DFT results

With r²SCAN+SOC, we obtain for Ca substituting for Pt in PtCoO2 [R-3m] (25% Ca) an electronic density of states near the Fermi level (within about 0.4 eV) of 0.096 states/eV per atom.